DFT results

Formula & Symmetry & System & Functional & Remark & Result \\
\hline
BiGa$_{2}$AlN$_{4}$ & Aem2 & - & PBEsol & doubtful: it relaxed to a cell whose proportions differ from the given one's by over 8% & volume 13.0 Å³/atom \\
Hf2GeSiO8 & I-4 & +0.5% biaxial strain in the (001) plane & r2SCAN & - & strain normal to the (001) plane -0.405 % \\
Rb4TaNb3N8 & P-4 & - & r2SCAN & - & onset of strong absorption (10 per μm) 2.752 eV; reflectance at 589 nm 22.48 %; refractive index at 589 nm 2.803; extinction coefficient at 589 nm 0.000; refractive index at 193 nm 2.202; extinction coefficient at 193 nm 1.158 \\
Cs2LiNF6 & Fm-3m & - & r2SCAN & - & electron effective mass 1.90 m_e \\